CH2NCCH(ads) → CHCNCH(ads) + H(ads) on CoAl(110) with mixed Al/Co termination | rev-vdW-DF2 (remark: not checked against measurements) | energy of reaction with all species adsorbed separately: -0.53 eV
missing N atom near the interface of an Al2O3 film on GaN(0001), in GaN, 3.5 Å from interface 2 (GaN (000-1), N face, against Al2O3), 4 Ga neighbours | DFT (r2SCAN) (remark: one site in one model; a metastable level in HSE06; the same calculation in HSE06 missed its lab check) | (+2/+1) charge transition level above the VBM of GaN: 0.06 eV
(111) planar fault of intrinsic type in a random face-centered cubic Ag0.917Cu0.083 alloy, no segregation | DFT (r2SCAN) (remark: this method missed its lab check) | fault energy per unit area: 18.0 mJ/m²
SiCl adlayer on the Si-terminated CoSi2 (111) facet, slab cell with a surface area of 1.12 nm² | optB88-vdW//rev-vdW-DF2 (remark: not checked against measurements; the surface itself rearranges) | adlayer formation energy per adsorbate at 11.7 nm⁻², from SiH4(g), HCl(g) and H2(g): -0.76 eV
gaseous Ni(CO)3(PH3), name: tricarbonyl(phosphine)nickel | binary-encounter-Bethe (BEB) theory on Hartree-Fock orbitals with an ωB97M-V threshold (remark: not checked against measurements; its ionization threshold is unsure; Hartree-Fock's electronic state may differ from DFT's) | total electron-impact ionization cross section at the peak: 14.5 Å² | incident electron energy at maximum ionization cross section: 100 eV
amorphous mixed oxide of indium, gallium and zinc in the atomic proportions 1:1:2, O atom (bonded to 1 In, 1 Ga and 2 Zn; 2.70 Å from the defect) at interstitial H (charge +1; as a hydroxyl; nearest metals Zn at 2.2 Å, Zn at 2.4 Å, Zn at 2.5 Å, Ga at 2.5 Å and In at 2.7 Å) | LAK on r²SCAN geometries (remark: such values missed their lab check; a learned potential made the glass) | ¹⁷O quadrupolar coupling constant C_Q: 3.05 MHz
a-Si3N4 with 4.3 NH2/nm² and 4.3 NH/nm², bis(ethylcyclopentadienyl)ruthenium adsorbed on a full inhibitor layer of CF3COOH (bound by CF3COOH + NH2* → C2O2F3* + NH3; 3.4 per nm²), in-plane cell area 1.16 nm² | rev-vdW-DF2//r²SCAN+rVV10 (remark: not checked against measurements; one patch of a glass that a learned potential made; the slab has a lower form) | non-dissociative adsorption energy (negative if bound): -0.57 eV
La-doped HfO2/SiO2/Si(001), O atom (bonded to 3 Hf at 2.02 to 2.66 Å; 5.3 Å into the amorphous HfO2 from the SiO2/HfO2 interface nearest the channel's upper face) in a stack | r²SCAN ΔSCF on HSE06 geometries (remark: atoms' shifts narrowly missed their lab check; one small model of the interface; includes this model's interface dipole) | O 1s core-level shift relative to the mean binding energy inside the amorphous SiO2 on the channel's top face: -2.53 eV
Mo(NH)Cl4 adsorbed on Mo/N-terminated β-Mo2N(001) | r²SCAN+rVV10//rev-vdW-DF2 (remark: the same calculation in rev-vdW-DF2 missed its lab check; some starts fell apart, so it may be short-lived) | reaction energy to form it from solid molybdenum and gaseous HCl, NH3 and H2: -7.25 eV
diamond cubic Si (space group Fd-3m), Gd on Si's site, charge +1, Gd relaxed off the site, no free-carrier scattering, 1e20 defects/cm³ | HSE06 (partly with r²SCAN force constants) + T-matrix and Boltzmann transport (remark: the same calculation in r2SCAN missed its lab check on dopants that give free carriers; from a small supercell, whose images affect the defect strongly) | lattice thermal conductivity at 300 K with a boundary scattering length of 20 nm: 11.4 W/m-K | lattice thermal conductivity at 300 K with a boundary scattering length of 100 nm: 18.8 W/m-K | lattice thermal conductivity at 300 K with a boundary scattering length of 1000 nm: 24.8 W/m-K
splitting of surface-bound SiBr2Cl2 into surface-bound SiBr2Cl and one chlorine adatom on the molybdenum/silicon-terminated (110) face of tetragonal MoSi2 | RPBE//rev-vdW-DF2 (remark: not checked against measurements) | energy of reaction with all species adsorbed separately: -0.59 eV
clean (110) facet of W, reaction Mo(NtBu)2(NMe2)2 → Mo(NtBu)2(NMe2)* + NMe2* (Mo(NtBu)2(NMe2)2 = bis(tert-butylimido)bis(dimethylamido)molybdenum) at a full inhibitor layer of bis(dimethylamino)dimethylsilane (bound by SiMe2(NMe2)2 → SiC4H12N* + C2H6N*; 1.3 per nm²), in-plane cell area 1.48 nm² | r²SCAN+rVV10 (remark: not checked against measurements; a product has no bond to the surface, and might desorb; the inhibitors move aside, over an unknown barrier) | reaction energy from the separated reactants to the adsorbed products: 0.14 eV
amorphous In-Ga-Zn oxide (In:Ga:Zn = 5:1:6), O atom (bonded to 2 In and 1 Zn; 3.29 Å from the defect) at an O vacancy holding one H (charge +1; as H on metal; the missing O was bonded to 1 In, 1 Ga and 2 Zn; nearest metals Ga at 1.8 Å, Zn at 2.0 Å, In at 2.1 Å, Zn at 2.7 Å and Zn at 3.0 Å) | LAK on r²SCAN geometries (remark: such values missed their lab check; a learned potential made the glass) | ¹⁷O quadrupolar coupling constant C_Q: 4.10 MHz
ScCl3 + HN(CH3)2 → Sc(N(CH3)2)Cl2 + HCl (protonolysis, gas phase) | PBE0-D3(BJ)//ωB97X-D3(BJ) (remark: the same calculation in ωB97M-V missed its lab check on transition metals' reaction enthalpies) | enthalpy change of the reaction at 298 K: 77.9 kJ/mol
bare (010) surface of NiSi (space group Pnma, b < a and b < c), Cl atom (in Cl3Si; bonded to Si; one of 2 alike) of reacted SiCl4 (split into Cl3Si (on Ni and Si) and Cl (on Si)), coverage = 0.89/nm2 | r²SCAN+rVV10 (remark: the thin slab distorts; the surface is metastable, as it has a lower form; other products may be lower) | d(Cl–Si): 2.04 angstrom | height relative to the topmost heavy atom of the surface before adsorption: 3.6 angstrom
amorphous mixed oxide of indium, gallium and zinc in the atomic proportions 1:2:1, In atom (bonded to 6 O at 2.10 to 2.29 Å), undefected host, quenched structure no. 3 | HSE06 on r²SCAN geometries (remark: such values missed their lab check, which had only other elements; a learned potential made the glass) | nuclear quadrupole interaction constant C_Q(¹¹⁵In): 100 MHz
all-amorphous Al2O3-on-SiO2 stack, Al atom (bonded to 4 O at 1.70 to 1.85 Å; 4.4 Å from the defect's centre; 1.2 Å into the amorphous Al2O3 from the interface) at interstitial H (charge +1; 0.4 Å into the amorphous Al2O3 from the interface) in a stack | r²SCAN ΔSCF on HSE06 geometries (remark: atoms' shifts narrowly missed their lab check; one small model of the interface; the frozen core made Al's shifts 12% off in test molecules) | Al 2p BE shift vs. the same atom without the defect: 0.42 eV
wurtzite CdS, substitutional Ag on the Cd site (Ag_{Cd}), dopant-favourable growth limit, (Δμ_Ag, Δμ_Cd) = (-0.12, -1.49) eV with respect to the elements | r²SCAN+rVV10 with HSE06 band edges (remark: an unsure finite-size correction; not checked against measurements) | charge-state +3 formation energy (EF at the VB maximum): 1.79 eV
isolated neutral Na–Al diatomic system, pair energy minus the sum of the isolated-atom energies, lowest state found | scalar-relativistic r²SCAN (remark: not checked against measurements) | interaction energy at a separation of 0.1 Å: 10696.1 eV | interaction energy at a separation of 0.125 Å: 7513.7 eV | interaction energy at a separation of 0.15 Å: 5556.7 eV | interaction energy at a separation of 0.2 Å: 3321.6 eV | interaction energy at a separation of 0.25 Å: 2109.4 eV | interaction energy at a separation of 0.3 Å: 1397.0 eV
gas-phase dissociative ionization e⁻ + AsHMe → AsH⁺ + CH3 + 2 e⁻ | CCSD(T)//ωB97X-D3(BJ) (remark: not checked against measurements) | minimum energy thermochemically required for the reaction at 0 K: 11.98 eV
extra H2O (molecular or dissociated to form two hydroxyls) in amorphous InGaZnO4, Fermi level at the conduction band minimum, against water vapour | DD-PBE0 (remark: a learned potential made the glass; not checked against measurements, and a related check on crystals missed; without dispersion) | standard deviation over sites beside voids of the formation energy (charge 0, as two hydroxyls): 0.32 eV | standard deviation over sites beside voids of the formation energy (charge 0, as a whole molecule): 0.23 eV
α-Ga2O3 (space group R-3c), Na on Ga's site, charge -2, no free-carrier scattering, 1e20 defects/cm³ | PBEsol (partly with r²SCAN force constants) + T-matrix and Boltzmann transport (remark: the same calculation in r2SCAN missed its lab check on dopants that give free carriers; the defect's scattering is probably a little low) | mode-averaged phonon-defect scattering rate at 1.5 THz with only the interatomic force constants (IFCs) perturbed: 0.87 ns⁻¹ | mode-averaged phonon-defect scattering rate at 2 THz with only the interatomic force constants (IFCs) perturbed: 3.1 ns⁻¹ | mode-averaged phonon-defect scattering rate at 3 THz with only the interatomic force constants (IFCs) perturbed: 30 ns⁻¹ | mode-averaged phonon-defect scattering rate at 4 THz with only the interatomic force constants (IFCs) perturbed: 58 ns⁻¹ | mode-averaged phonon-defect scattering rate at 6 THz with only the interatomic force constants (IFCs) perturbed: 74 ns⁻¹ | mode-averaged phonon-defect scattering rate at 8 THz with only the interatomic force constants (IFCs) perturbed: 130 ns⁻¹
pristine TiN(100), reaction [C4H7O]* + Ru(PhEt)(Et-chd) → [C4H7O]Ru(PhEt)* + Et-chd (Ru(PhEt)(Et-chd) = (1-ethyl-1,4-cyclohexadiene)(ethylbenzene)ruthenium) at a full inhibitor layer of butanal (bound by butanal → C4H7O* + ½ H2; 5.6 per nm²), less one molecule per cell,, lateral cell area 1.78 nm², under 10 Pa of gas | transition-state theory on optB88-vdW//r²SCAN+rVV10 (remark: not checked against measurements; from a constrained structure, not a true saddle; the separated products may be too high; the true top may be higher; with estimated vibrations) | log10 of the site-normalised net rate (s⁻¹) at 150 °C, parallel reactions not considered: -24.2 | log10 of the site-normalised net rate (s⁻¹) at 250 °C, parallel reactions not considered: -19.9 | log10 of the site-normalised net rate (s⁻¹) at 350 °C, parallel reactions not considered: -16.9
ZnO, vacancy–In defect pair (Va_{Zn}–In_{Zn}), charge +1, spin 1, about Cs symmetry, nucleus: Zn with 4 O at 1.94 to 2.00 Å, 2.0 Å from the atom with the most spin, mean of 2 alike, the higher in isotropic coupling's size of 2 such | r²SCAN on HSE06 geometries | CQ(⁶⁷Zn): 13.8 MHz | Voronoi spin population of the atom: 0.014 electrons